First-principles data

Formula; Space group; Case; Functional; Remark; Shortest distance from Ge to its first shell of neighbours [Å]; Longest distance from Ge to its first shell of neighbours [Å]
Cu2GeSe3; Cc; -; r²SCAN; -; 2.373; 2.505
monoclinic SnGeSSe3; P2_1/m, #11; -; HSE06+D3; -; 2.417; 2.563
gamma-germanium monotelluride; Pnma, #62; 1 GPa; r2SCAN+rVV10; doubtful: the cell's symmetry or starting geometry may have kept it from a lower structure; 2.951; 2.955
monoclinic GeClBr; C2/m, #12; -; r2SCAN+rVV10; -; 2.356; 3.400
monoclinic Ti2NbSiGe5; C2, #5; -; r²SCAN; -; 2.618; 2.901